First-principles data

[r2SCAN+rVV10 with HSE06 band edges] Fdd2 Sr3P4(100) on Fd-3m Ge(100), fit 2: valence band offset Ev(Sr3P4) − Ev(Ge) = -0.558 eV, conduction band offset Ec(Sr3P4) − Ec(Ge) = 0.271 eV
[r2SCAN+rVV10 with HSE06 band edges] I4/mmm Ba2PbO4(001) on F-43m InP(100): valence band offset Ev(Ba2PbO4) − Ev(InP) = -1.93 eV, conduction band offset Ec(Ba2PbO4) − Ec(InP) = -0.898 eV
[r2SCAN+rVV10 with HSE06 band edges] ZnCN2(110) [I-42d]/Ga2AsP(100) [P-4m2] [zincblende (110)] heterostructure: valence band offset Ev(ZnCN2) − Ev(Ga2AsP) = -1.82 eV, conduction band offset Ec(ZnCN2) − Ec(Ga2AsP) = 1.34 eV
[r2SCAN+rVV10 with HSE06 band edges] CdSe(111)A [F-43m]/Bi2Se3(0001) [R-3m] heterostructure: valence band offset Ev(CdSe) − Ev(Bi2Se3) = -0.309 eV, conduction band offset Ec(CdSe) − Ec(Bi2Se3) = 0.860 eV